r²SCAN predicts that the (0001) surface of Li4CdB4 (P-3m1) has an E_surf of 0.23 J m⁻². r²SCAN predicts that the (0001) surface plane of CaLa4Ti4O15 (P-3c1) has an E_surf of 0.92 J m⁻². GGA-PBEsol gives the (11-21) surface plane of YAgCd (P-62m) an E_surf of 1.09 J m⁻². r²SCAN gives the (0001) surface plane of LaAuCd (P-62m) an E_surf of 1.02 J m⁻².